SnH3Br [Cmc21]
functional: DFT (LDA)
hole mass (harmonic mean over directions): 0.907 m_e

monoclinic silver pyrosilicate (Ag₆Si₂O₇) [P2/c, #13], ε_[010] = -1.5%, uniaxial
functional: r²SCAN0
calculated smallest direct gap: 2.739 eV
median energy of the optical transitions: 8.719 eV